DFT results

At the r2SCAN+rVV10 level, TaVSe4 in C2/m shows a plasma frequency of 1.11 eV, a rms Fermi velocity of 2.41 ×10⁵ m/s, a resistivity times mean free path of 109 ×10⁻¹⁶ Ω m², a lowest plasma frequency of 0.49 eV, a highest plasma frequency of 1.34 eV and a resistivity times mean free path along best axis of 74.4 ×10⁻¹⁶ Ω m².
At the r2SCAN level, tetragonal Ir2MoNb in No. 123 shows a plasma frequency of 7.66 eV, a rms Fermi velocity of 6.89 ×10⁵ m/s, a resistivity times mean free path of 6.26 ×10⁻¹⁶ Ω m², a lowest plasma frequency of 7.42 eV, a highest plasma frequency of 7.78 eV and a resistivity times mean free path along best axis of 5.92 ×10⁻¹⁶ Ω m².
At the r2SCAN level, monoclinic Ga3Cu8La3 in No. 12 shows a plasma frequency of 3.43 eV, a rms Fermi velocity of 3.99 ×10⁵ m/s, a resistivity times mean free path of 17.7 ×10⁻¹⁶ Ω m², a lowest plasma frequency of 2.86 eV, a highest plasma frequency of 4.29 eV and a resistivity times mean free path along best axis of 12.1 ×10⁻¹⁶ Ω m².
At the r2SCAN level, tetragonal CuLaCa2Sr in No. 123 shows a plasma frequency of 2.75 eV, a rms Fermi velocity of 3.12 ×10⁵ m/s, a resistivity times mean free path of 21.5 ×10⁻¹⁶ Ω m², a lowest plasma frequency of 2.49 eV, a highest plasma frequency of 3.20 eV and a resistivity times mean free path along best axis of 16.8 ×10⁻¹⁶ Ω m².
At the r2SCAN level, Hf4Pt3Au in Pm shows a plasma frequency of 2.95 eV, a rms Fermi velocity of 3.57 ×10⁵ m/s, a resistivity times mean free path of 21.9 ×10⁻¹⁶ Ω m², a lowest plasma frequency of 2.27 eV, a highest plasma frequency of 3.85 eV and a resistivity times mean free path along best axis of 13.6 ×10⁻¹⁶ Ω m².
At the r2SCAN level, Mg7Rh3 in C2/m shows a plasma frequency of 4.53 eV, a rms Fermi velocity of 5.20 ×10⁵ m/s, a resistivity times mean free path of 14.4 ×10⁻¹⁶ Ω m², a lowest plasma frequency of 3.62 eV, a highest plasma frequency of 5.08 eV and a resistivity times mean free path along best axis of 12.7 ×10⁻¹⁶ Ω m².
At the r2SCAN level, rhombohedral AuAg2Ca4 in No. 166 shows a plasma frequency of 3.55 eV, a rms Fermi velocity of 3.67 ×10⁵ m/s, a resistivity times mean free path of 18.7 ×10⁻¹⁶ Ω m², a lowest plasma frequency of 3.39 eV, a highest plasma frequency of 3.63 eV and a resistivity times mean free path along best axis of 17.8 ×10⁻¹⁶ Ω m².
At the r2SCAN level, TaPt3Zn2 in P4/mmm shows a plasma frequency of 5.91 eV, a rms Fermi velocity of 7.72 ×10⁵ m/s, a resistivity times mean free path of 11.8 ×10⁻¹⁶ Ω m², a lowest plasma frequency of 5.78 eV, a highest plasma frequency of 6.14 eV and a resistivity times mean free path along best axis of 11.2 ×10⁻¹⁶ Ω m².
At the r2SCAN+U+rVV10 level, trigonal Mn2NaRb3Br9 in No. 164 shows a plasma frequency of 0.87 eV, a rms Fermi velocity of 2.73 ×10⁵ m/s, a resistivity times mean free path of 182 ×10⁻¹⁶ Ω m², a lowest plasma frequency of 0.55 eV, a highest plasma frequency of 0.99 eV and a resistivity times mean free path along best axis of 143 ×10⁻¹⁶ Ω m².
According to r2SCAN, hexagonal Fe6Ge2P in No. 189 has a plasma frequency of 3.58 eV, a rms Fermi velocity of 3.44 ×10⁵ m/s, a resistivity times mean free path of 15.7 ×10⁻¹⁶ Ω m², a lowest plasma frequency of 3.43 eV, a highest plasma frequency of 3.86 eV and a resistivity times mean free path along best axis of 12.7 ×10⁻¹⁶ Ω m².
According to r2SCAN+rVV10, SrCaNiZn in R3m has a plasma frequency of 3.90 eV, a rms Fermi velocity of 5.41 ×10⁵ m/s, a resistivity times mean free path of 18.7 ×10⁻¹⁶ Ω m², a lowest plasma frequency of 3.85 eV, a highest plasma frequency of 3.92 eV and a resistivity times mean free path along best axis of 18.4 ×10⁻¹⁶ Ω m².
At the r2SCAN level, orthorhombic Sn4CuFeSr2 in No. 38 shows a plasma frequency of 2.45 eV, a rms Fermi velocity of 3.74 ×10⁵ m/s, a resistivity times mean free path of 32.9 ×10⁻¹⁶ Ω m², a lowest plasma frequency of 1.51 eV, a highest plasma frequency of 3.20 eV and a resistivity times mean free path along best axis of 19.4 ×10⁻¹⁶ Ω m².